Calculated properties

| Crystal | Space group | System | Functional | Remark | Result | experiment |
|---|---|---|---|---|---|---|
| orthorhombic perovskite magnesium metagermanate | - | - | DFT-PBEsol | - | lowest optical phonon at the zone centre (negative if imaginary) -65.18 cm⁻¹; mean electronic relative permittivity 4.028; long-wavelength refractive index (mean over directions) 2.007 | MgGeO3 (phase not stated): refractive index = 1.741 (at 589 nm, least principal value) |
| P4 S1 Sc5 | I4/mmm | - | DFT-PBEsol | - | lowest optical phonon at the zone centre (negative if imaginary) 86.79 cm⁻¹ | - |
| ordered Mg₂Cd₀.₅Hg₀.₅SnSe₄ | Pm | - | PET-MAD-S 1.6 (machine-learned potential) | - | lowest optical phonon at the zone centre (negative if imaginary) 15.99 cm⁻¹ | - |
| CO2 | Pbcn | at 3 GPa | r2SCAN+D3(BJ) | - | lowest optical phonon at the zone centre (negative if imaginary) -38.18 cm⁻¹ | - |
| Au3 Nb1 S3 Se1 | R3m | - | PET-OMat-S (machine-learned potential) | - | lowest optical phonon at the zone centre (negative if imaginary) 20.02 cm⁻¹ | - |
| Ge1 Hf2 Ti1 | Cmcm | - | DFT-PBEsol | - | lowest optical phonon at the zone centre (negative if imaginary) 39.68 cm⁻¹ | - |
| CaSnI4 | C2/m | - | r2SCAN+rVV10 | - | lowest optical phonon at the zone centre (negative if imaginary) 33.47 cm⁻¹ | - |
| Co3 Fe3 Ni1 | I4mm | - | DFT-PBEsol | - | lowest optical phonon at the zone centre (negative if imaginary) 82.65 cm⁻¹ | - |
| In2 Sc1 Zn1 | P4/mmm | - | MACE-MPA-0 (machine-learned potential) | - | lowest optical phonon at the zone centre (negative if imaginary) 81.67 cm⁻¹ | - |
| zinc nitride | R3̄c | - | N12 | - | lowest optical phonon at the zone centre (negative if imaginary) 92.16 cm⁻¹ | - |
| Ni4BPb | P4/mmm | - | DFT-PBEsol | - | lowest optical phonon at the zone centre (negative if imaginary) 83.88 cm⁻¹ | - |
| YPt3Ge | P4mm | - | rev-vdW-DF2 | - | lowest optical phonon at the zone centre (negative if imaginary) 83.37 cm⁻¹ | - |
| Cu4 Ir1 Pt5 | P4/mmm | - | PET-OMat-S (machine-learned potential) | - | lowest optical phonon at the zone centre (negative if imaginary) 36.03 cm⁻¹ | - |
| Al7PSb6 | I-4m2 | - | PET-OMat-S (machine-learned potential) | - | lowest optical phonon at the zone centre (negative if imaginary) 42.10 cm⁻¹ | - |
| C₅₀H₄₈N₆S₂ | P1̄ | - | r2SCAN+D3(BJ) | doubtful: the cell isn't fully relaxed | lowest optical phonon at the zone centre (negative if imaginary) 33.95 cm⁻¹ | - |
| Co3 Cu4 Pt1 | P2/m | - | PET-OMat-S (machine-learned potential) | - | lowest optical phonon at the zone centre (negative if imaginary) 94.71 cm⁻¹ | - |
| Sc1 Te4 | P4/mcc | - | MACE-MPA-0 (machine-learned potential) | - | lowest optical phonon at the zone centre (negative if imaginary) 47.93 cm⁻¹ | - |
| ordered Mg₀.₄Hg₀.₄Zn₀.₂Te | I4̄m2 | - | MACE-MPA-0 (machine-learned potential) | - | lowest optical phonon at the zone centre (negative if imaginary) 23.98 cm⁻¹ | - |
| Al1 Mo5 W4 | P4/mmm | - | MACE-MPA-0 (machine-learned potential) | - | lowest optical phonon at the zone centre (negative if imaginary) 53.79 cm⁻¹ | - |
| Sr2CaPBi | P4/mmm | - | DFT-PBEsol | - | lowest optical phonon at the zone centre (negative if imaginary) -32.62 cm⁻¹ | - |
| Co2 Ge2 La1 | I4/mmm | - | DFT-PBEsol | - | lowest optical phonon at the zone centre (negative if imaginary) 130.9 cm⁻¹ | - |
| Ca2 O6 Sc1 V1 | P4/mmm | - | PET-OMat-S (machine-learned potential) | - | lowest optical phonon at the zone centre (negative if imaginary) -395.4 cm⁻¹ | - |
| Co2 Cu2 Ni1 | C2/m | - | EAM (force field) | - | lowest optical phonon at the zone centre (negative if imaginary) 136.9 cm⁻¹ | - |
| NiIr2Cu21 | P2/m | - | PET-OMat-S (machine-learned potential) | - | lowest optical phonon at the zone centre (negative if imaginary) 47.39 cm⁻¹ | - |
| Co1 Ni2 Zn1 | P4mm | - | MACE-MPA-0 (machine-learned potential) | - | lowest optical phonon at the zone centre (negative if imaginary) 129.9 cm⁻¹ | - |
| Ca1 P2 Rh1 Ti1 | I4̄m2 | - | MACE-MPA-0 (machine-learned potential) | - | lowest optical phonon at the zone centre (negative if imaginary) 98.52 cm⁻¹ | - |
| Al1 Ga2 Hf6 N3 | C2/m | - | PET-MAD-S 1.6 (machine-learned potential) | - | lowest optical phonon at the zone centre (negative if imaginary) 93.25 cm⁻¹ | - |
| CaSrCrSnO6 | F-43m | - | MACE-MPA-0 (machine-learned potential) | - | lowest optical phonon at the zone centre (negative if imaginary) -199.9 cm⁻¹ | - |
| C₆H₈N₂O₂ | P2₁/c | - | HSE06+D3(BJ) | - | lowest optical phonon at the zone centre (negative if imaginary) 41.55 cm⁻¹ | - |
| ordered GeS₀.₅Te₀.₅ | R3m | +1.5% (0001) biaxial strain | DFT-r2SCAN | - | lowest optical phonon at the zone centre (negative if imaginary) 57.72 cm⁻¹ | - |
| Co2 Ge2 Y1 | I4/mmm | - | DFT-r2SCAN | - | lowest optical phonon at the zone centre (negative if imaginary) 143.1 cm⁻¹ | - |
| Ba1 Cu1 O4 P1 | I4̄ | - | SevenNet-l3i5 (machine-learned potential) | - | lowest optical phonon at the zone centre (negative if imaginary) -89.52 cm⁻¹ | - |